{"formula": "hexagonal CaPtAl (10-10) surface", "sg": "P-62m, #189", "case": "film thickness 11.8 Å", "xc": "MS1", "remark": "doubtful: it includes the strain energy of another functional's geometry", "surface energy [J/m²]": 1.07}
{"formula": "tetragonal K2Ca2PAs", "sg": "P4mm, #99", "case": "neutral interstitial H atom (H_i), periodic cell with 24 atoms", "xc": "DFT (r2SCAN)", "net spin moment of the cell [μB]": 1, "largest spin moment on one atom [μB]": 0.236}